First-principles data

the gas-phase reaction W(C2Me2)(CO)5 → W(C2Me2)(CO)4 + CO, C2Me2: 2-butyne by a collision-limit estimate on ωB97M-V//PBE0-D3(BJ) (remark: not checked against measurements) => log10(k∞,max/s⁻¹) at 200 °C 10.4, log10(k∞,max/s⁻¹) at 300 °C 11.6, log10(k∞,max/s⁻¹) at 400 °C 12.4
gas-phase reaction [Li(OiPr)]2 → 2 Li(OiPr) by a collision-limit estimate on r2SCAN-D4//PBE0-D3(BJ) (remark: not checked against measurements) => log10(k∞,max/s⁻¹) at 200 °C -7.2, log10(k∞,max/s⁻¹) at 300 °C -2.6, log10(k∞,max/s⁻¹) at 400 °C 0.7
the gas-phase reaction WO2(NMe2)2 → WO2(NMe2) + NMe2 by a collision-limit estimate on r2SCAN-D4//PBE0-D3(BJ) (remark: not checked against measurements) => log10(k∞,max/s⁻¹) at 200 °C -18.7, log10(k∞,max/s⁻¹) at 300 °C -11.9, log10(k∞,max/s⁻¹) at 400 °C -7.2
gas-phase reaction ZrCl3(OCH2CF3) → ZrCl3 + OCH2CF3 by a collision-limit estimate on ωB97M(2)//PBE0-D3(BJ) (remark: not checked against measurements) => log10(k∞,max/s⁻¹) at 200 °C -34.6, log10(k∞,max/s⁻¹) at 300 °C -25.1, log10(k∞,max/s⁻¹) at 400 °C -18.5
gas-phase reaction Ta(NEt)(OiPr)3 → Ta(NEt)(OiPr)2 + OiPr by a collision-limit estimate on ωB97M-V//PBE0-D3(BJ) (remark: not checked against measurements) => log10(k∞,max/s⁻¹) at 200 °C -32.0, log10(k∞,max/s⁻¹) at 300 °C -22.7, log10(k∞,max/s⁻¹) at 400 °C -16.2
gas-phase reaction CuCl(PF3) → CuCl + PF3 by a collision-limit estimate on CCSD(T)//PBE0-D3(BJ) (remark: not checked against measurements) => log10(k∞,max/s⁻¹) at 200 °C -0.4, log10(k∞,max/s⁻¹) at 300 °C 2.8, log10(k∞,max/s⁻¹) at 400 °C 5.0
gas-phase reaction FeCpCl(CO)2 → FeCl(CO)2 + Cp by a collision-limit estimate on r2SCAN-D4//PBE0-D3(BJ) (remark: not checked against measurements; a ground state's spin is unsure) => log10(k∞,max/s⁻¹) at 200 °C -11.1, log10(k∞,max/s⁻¹) at 300 °C -5.4, log10(k∞,max/s⁻¹) at 400 °C -1.3
gas-phase reaction PCl3 → PCl2 + Cl by a collision-limit estimate on PBE0-D3(BJ) (remark: not checked against measurements) => log10(k∞,max/s⁻¹) at 200 °C -17.7, log10(k∞,max/s⁻¹) at 300 °C -11.6, log10(k∞,max/s⁻¹) at 400 °C -7.4
gas-phase reaction PdMe2(cod) → PdMe(cod) + Me, cod: 1,5-cyclooctadiene by a collision-limit estimate on PBE0-D3(BJ) (remark: not checked against measurements) => log10(k∞,max/s⁻¹) at 200 °C -6.1, log10(k∞,max/s⁻¹) at 300 °C -1.7, log10(k∞,max/s⁻¹) at 400 °C 1.4
the gas-phase reaction ZrH3 → ZrH2 + H by a collision-limit estimate on CCSD(T)//PBE0-D3(BJ) (remark: not checked against measurements; a ground state's spin is unsure) => log10(k∞,max/s⁻¹) at 200 °C -18.1, log10(k∞,max/s⁻¹) at 300 °C -12.1, log10(k∞,max/s⁻¹) at 400 °C -7.9
gas-phase reaction Hf(NMe2)3(OSiH3) → Hf(NMe2)2(OSiH3) + NMe2 by a collision-limit estimate on CCSD(T)//PBE0-D3(BJ) (remark: not checked against measurements) => log10(k∞,max/s⁻¹) at 200 °C -23.5, log10(k∞,max/s⁻¹) at 300 °C -15.9, log10(k∞,max/s⁻¹) at 400 °C -10.5
gas-phase reaction GeMe3I → GeMe3 + I by a collision-limit estimate on PBE0-D3(BJ) (remark: not checked against measurements) => log10(k∞,max/s⁻¹) at 200 °C -17.0, log10(k∞,max/s⁻¹) at 300 °C -11.1, log10(k∞,max/s⁻¹) at 400 °C -7.0
gas-phase reaction InCl(OH)2 → In(OH)2 + Cl by a collision-limit estimate on ωB97M-V//PBE0-D3(BJ) (remark: not checked against measurements) => log10(k∞,max/s⁻¹) at 200 °C -24.2, log10(k∞,max/s⁻¹) at 300 °C -17.1, log10(k∞,max/s⁻¹) at 400 °C -12.0
gas-phase reaction Sn(SH)4 → Sn(SH)3 + SH by a collision-limit estimate on CCSD(T)//PBE0-D3(BJ) (remark: not checked against measurements) => log10(k∞,max/s⁻¹) at 200 °C -13.0, log10(k∞,max/s⁻¹) at 300 °C -7.6, log10(k∞,max/s⁻¹) at 400 °C -3.8
gas-phase reaction Zr(iPr)4 → Zr(iPr)3 + iPr by a collision-limit estimate on r2SCAN-D4//PBE0-D3(BJ) (remark: not checked against measurements) => log10(k∞,max/s⁻¹) at 200 °C -7.4, log10(k∞,max/s⁻¹) at 300 °C -2.7, log10(k∞,max/s⁻¹) at 400 °C 0.7
the gas-phase reaction GeH3(OSiMe3) → GeH3 + OSiMe3 by a collision-limit estimate on ωB97M(2)//PBE0-D3(BJ) (remark: not checked against measurements) => log10(k∞,max/s⁻¹) at 200 °C -30.2, log10(k∞,max/s⁻¹) at 300 °C -21.8, log10(k∞,max/s⁻¹) at 400 °C -15.8
the gas-phase reaction [MoI5]2 → 2 MoI5 by a collision-limit estimate on PBE0-D3(BJ) (remark: not checked against measurements; a ground state's spin is unsure) => log10(k∞,max/s⁻¹) at 200 °C 12.4
gas-phase reaction SiCpH3 → SiCpH2 + H by a collision-limit estimate on r2SCAN-D4//PBE0-D3(BJ) (remark: not checked against measurements) => log10(k∞,max/s⁻¹) at 200 °C -22.9, log10(k∞,max/s⁻¹) at 300 °C -15.9, log10(k∞,max/s⁻¹) at 400 °C -11.0
gas-phase reaction SiCl3(OCH2CF3) → SiCl3 + OCH2CF3 by a collision-limit estimate on r2SCAN-D4//PBE0-D3(BJ) (remark: not checked against measurements) => log10(k∞,max/s⁻¹) at 200 °C -29.9, log10(k∞,max/s⁻¹) at 300 °C -21.1, log10(k∞,max/s⁻¹) at 400 °C -15.0
the gas-phase reaction Ru(CO)4(NH3) → Ru(CO)4 + NH3 by a collision-limit estimate on ωB97M(2)//PBE0-D3(BJ) (remark: not checked against measurements) => log10(k∞,max/s⁻¹) at 200 °C 7.5, log10(k∞,max/s⁻¹) at 300 °C 9.3, log10(k∞,max/s⁻¹) at 400 °C 10.6
the gas-phase reaction TiH3 → TiH2 + H by a collision-limit estimate on ωB97M(2)//PBE0-D3(BJ) (remark: not checked against measurements) => log10(k∞,max/s⁻¹) at 200 °C -11.3, log10(k∞,max/s⁻¹) at 300 °C -6.4, log10(k∞,max/s⁻¹) at 400 °C -3.1
the gas-phase reaction Pt(CO)3(NH3) → Pt(CO)2(NH3) + CO by a collision-limit estimate on ωB97M(2)//PBE0-D3(BJ) (remark: not checked against measurements; at the collision or kT/h limit) => log10(k∞,max/s⁻¹) at 400 °C 13.1
gas-phase reaction Mo(OtBu)6 → Mo(OtBu)5 + OtBu by a collision-limit estimate on r2SCAN-D4//PBE0-D3(BJ) (remark: not checked against measurements) => log10(k∞,max/s⁻¹) at 200 °C -3.0, log10(k∞,max/s⁻¹) at 300 °C 1.2, log10(k∞,max/s⁻¹) at 400 °C 4.2
gas-phase reaction SeCl → Se + Cl by a collision-limit estimate on ωB97M(2)//PBE0-D3(BJ) (remark: not checked against measurements) => log10(k∞,max/s⁻¹) at 200 °C -13.9, log10(k∞,max/s⁻¹) at 300 °C -8.9, log10(k∞,max/s⁻¹) at 400 °C -5.3